Formula	System	Theory	Remark	Result
amorphous Ta₀.₄₃Zr₀.₃₅La₀.₂₂O₂.₁	-	r2SCAN+rVV10	a learned potential made the glass; this method failed its lab check; its conductivities tend to be low	Allen-Feldman thermal conductivity at 100 K 0.408 W/m·K; Allen-Feldman thermal conductivity at 150 K 0.559 W/m·K; Allen-Feldman thermal conductivity at 200 K 0.669 W/m·K; Allen-Feldman thermal conductivity at 250 K 0.747 W/m·K; Allen-Feldman thermal conductivity at 400 K 0.873 W/m·K; Allen-Feldman thermal conductivity at 500 K 0.913 W/m·K
amorphous O-La (40 at.% La, balance O)	Cu interstitial, ⟨…⟩ over sites	DFT-HSE06	this method failed its lab check; a learned potential made the glass	Anderson effective correlation energy U for the +2 charge state 0.81 eV; Anderson effective correlation energy U for the +1 charge state 2.56 eV; Anderson effective correlation energy U for the 0 charge state -0.67 eV
amorphous O-Si-N (36.4 at.% Si and 18.2 at.% N, balance O)	O self-interstitial	DFT-HSE06	this method missed its lab check in oxides; a learned potential made the glass; HSE06 spreads holes too much in silica; only 3 of 6 sites gave a value	σ of the vertical level E − EV over sites, q = +1 → 0 0.90 eV
amorphous Te₀.₅Se₀.₃₈As₀.₁₂	-	r2SCAN+rVV10	a learned potential made the glass; its conductivities tend to be high	Cahill minimum lattice thermal conductivity at room temperature 0.23 W/m·K; high-temperature k_min from the Cahill model 0.24 W/m·K; longitudinal sound velocity 2.13 km s⁻¹; transverse sound velocity 1.11 km s⁻¹